Simulation summary

CrMn$_2$Ni$_5$ in No. 139 by DFT-PBEsol (remark: doubtful) -> longitudinal sound speed in the polycrystalline material 6.264 km/s, v$_t$ (polycrystal) 3.511 km/s, elastic-constant Debye temperature T$_D$ 524.7 K
Cr$_2$Rh$_3$Zn in No. 123, (101) surface plane, 11.3-Å-thick slab by DFT-PBEsol (remark: doubtful) -> computed band gap 0.00 eV
HfZrIr$_2$W$_2$ in No. 44 by MACE-MPA-0 (machine-learned potential) -> mean atomic volume 17.5 Å3/atom
Ta4ZnGaC2 in P-6m2, Ge substituting for Ga, 1 in 4 by DFT-PBEsol (remark: doubtful) -> substitution energy E$_{sub}$ 0.13 eV
MnRuIrGa in R3m, neutral Ru-on-Ga antisite, 32-atom cell by DFT-r2SCAN -> density of states N(E) averaged over approximately E$_F$ ± 0.4 eV 0.520 states/eV per atom, near-E$_F$ spin polarization 4.51 %, M$_{tot}$ per cell 1.917 Bohr magnetons, maximum spin magnetic moment on a single atom 3.611 Bohr magnetons
Mn$_3$Se$_4$Te$_2$ in No. 156, neutral vacant Se site (site 1 of 4), relative to the pure elements, supercell of 36 atoms by DFT (LDA) (remark: doubtful: it includes the strain energy of another functional's geometry) -> E$_f$ 1.40 eV
antifluorite Mg2Ge in Fm-3m by HISS -> computed band gap 0.69 eV [expt.: band gap 0.57 eV]
CaPbTi$_2$O$_6$ in No. 99, neutral Pb-on-Ca antisite defect, relative to the pure elements, supercell of 40 atoms by PET-OMat-S (machine-learned potential) (remark: doubtful: it relaxed to a cell whose proportions differ from the given one's by over 8%) -> E$_f$ 3.73 eV
TiMo$_3$S$_5$Se$_3$ in No. 8 by DFT-r2SCAN -> density of states N(E) averaged over approximately E$_F$ ± 0.4 eV 0.293 states/eV per atom
Mg$_2$HgSe$_2$Te in No. 36 by DFT-r2SCAN -> directionally averaged hole effective mass (harmonic mean) 0.433 m_e, G$_{VRH}$ 15.21 GPa, modulus of elasticity (Hill average) 41.05 GPa, polycrystalline Poisson's ratio ν (Hill average) 0.349, longitudinal sound speed in the polycrystalline material 3.610 km/s, v$_t$ (polycrystal) 1.737 km/s
Rh$_2$Co$_5$Ni in No. 160, (11$\bar{2}$0) surface plane, 3.8-Å-thick slab by DFT-PBEsol -> E$_{surf}$ 2.69 J/m2
La$_3$TiPd$_{12}$ in No. 123, neutral vacant Pd site (site 3 of 5), relative to the pure elements, supercell of 32 atoms by DFT-PBEsol -> E$_f$ 1.46 eV
ordered Mg$_{0.2}$Zn$_{0.8}$O in No. 71, Ga replacing Zn (site 1 of 2), 1/20 substitution by DFT-PBEsol -> substitution energy E$_{sub}$ 0.17 eV
enargite-type Cu$_3$PS$_4$, B replacing P, 1/4 substitution by DFT-r2SCAN -> unit cell dimension a 7.148 Å, lattice constant b 6.237 Å, cell parameter along the c axis 6.022 Å, avg. dopant–NN distance (4 neighbors) 1.942 Å, per-atom volume change ΔV/V$_0$ -2.119 %
Nb$_6$NiCu in No. 139, (100) surface plane, 11.6-Å-thick slab by r2SCAN+rVV10 -> E$_{vac}$ − E$_F$ 4.47 eV
Ir$_2$Ni$_3$ in No. 166 by DFT-r2SCAN -> mean atomic volume 12.4 Å3/atom
Sb$_4$Te$_3$SeBr$_4$ in No. 156 by optB86b-vdW -> directionally averaged hole effective mass (harmonic mean) 0.843 m_e, ΔE$_{mix}$ vs. P3m1 SbTeBr and P3m1 SbSeBr 3.034 meV atom⁻¹
Ta2Al3, (100) film, about 9 Å thick, with Ru for the outermost Al by DFT-PBEsol -> E$_{vac}$ − E$_F$ 4.22 eV
Nb$_4$InB$_2$P in No. 187 by PET-OMAD-S (machine-learned potential) -> bulk modulus B 157 GPa
RhCu$_5$, film, in (010) orientation,, ~7 Å thick, outermost Cu replaced by Ni by DFT-r2SCAN -> magnetization M 0.49 μ_B/atom
MoIr$_8$, film, in (100) orientation,, ~8 Å thick ({110} of the parent cubic lattice) by DFT-HSE06 -> E$_{vac}$ − E$_F$ 4.66 eV
Mo$_3$VSe$_4$Te$_4$ in No. 156 by DFT-HSE06 -> computed highest occupied to lowest unoccupied eigenvalue gap 0.197 eV, maximum spin magnetic moment on a single atom 1.284 Bohr magnetons
CaV$_2$O$_4$ in No. 63, Cd replacing vanadium, 1/12 substitution by mBEEF -> density of states N(E) averaged over approximately E$_F$ ± 0.4 eV 0.335 states/eV per atom, near-E$_F$ spin polarization 100 %, M$_{tot}$ per cell 21 Bohr magnetons, maximum spin magnetic moment on a single atom 2.012 Bohr magnetons
BaIrAs$_2$ in No. 63, (001) surface plane, 11.3-Å-thick slab by DFT-PBEsol -> E$_{vac}$ − E$_F$ 3.40 eV
LaFeAl$_2$O$_6$ in No. 146, neutral vacant Al site (site 1 of 2), 40 atoms/cell by optB88-vdW (remark: not the ground state; doubtful: the moment doesn't fit the electron count, so bands are partly filled on this k-mesh) -> M$_{tot}$ per cell 16.11 Bohr magnetons, maximum spin magnetic moment on a single atom 3.568 Bohr magnetons
BaAuIn$_2$Ge in No. 107 by PET-OMAD-S (machine-learned potential) -> mean atomic volume 25.1 Å3/atom
delta-TiH$_2$ in No. 225 by DFT-r2SCAN -> unit cell dimension a 4.409 Å, density 3.865 g/cm3, mean NN distance 1.909 Å, minimum atomic pair distance r$_{min}$ 1.909 Å [expt.: a = 4.447 Å (fcc, made under electron beam, 0.4 Mrad/s, X-ray diffraction), density 3.752 g/cm³ (fcc)]
ordered Sn$_{0.25}$Ge$_{0.625}$Si$_{0.125}$ in No. 6, neutral vacant Ge site (site 5 of 5), relative to the pure elements, supercell of 32 atoms by DFT-HSE06 (remark: doubtful: it includes the strain energy of another functional's geometry) -> E$_f$ 2.68 eV
Zn$_3$Se$_2$Te in No. 156, Cl replacing Se (site 1 of 2), 1/8 substitution by DFT-r2SCAN -> unit cell dimension a 4.157 Å, cell parameter along the c axis 10.06 Å, avg. dopant–NN distance (4 neighbors) 2.634 Å, per-atom volume change ΔV/V$_0$ 1.869 %
Ba$_3$SrNb$_2$O$_9$ in No. 164, Si replacing O (6-fold site), 1/18 substitution by BLYP (remark: doubtful: the moment doesn't fit the electron count, so bands are partly filled on this k-mesh) -> M$_{tot}$ per cell 0.625 Bohr magnetons, maximum spin magnetic moment on a single atom 0.145 Bohr magnetons
Pd$_4$Sn in No. 43 by DFT-HSE06 -> density of states N(E) averaged over approximately E$_F$ ± 0.4 eV 0.360 states/eV per atom
Sr2Au2Bi, (110) film, about 14 Å thick (on the ordered crystal's own axes), with La for the outermost Sr by DFT-PBEsol -> mean NN distance 2.970 Å, out-of-plane distance between the outermost atoms 11.46 Å, nearest-neighbour distance from a substitution site to the rest of the slab 2.955 Å